r²SCAN+rVV10 gives the band of the Si-O stretch of OH bonded to Si (mixed with the motion of the slab's own bonds; 3 modes per cell) at the reacting site before the step O-HfBr3* + H2O → O-HfBr2(OH)* + HBr (earlier: HfBr4 binds at O-H and loses Br as HBr) on α-cristobalite SiO2(101) with 4.9 single silanols per nm² (1.6 nm² cell) (remark: such values missed their lab check in r2SCAN+rVV10) an ω_harm (lowest mode of the band) of 930 cm^-1, a highest harmonic frequency in the band of 988 cm^-1, a harmonic frequency (E ⊥ surface) of 936 cm^-1 and a harmonic frequency for in-plane polarization of 975 cm^-1.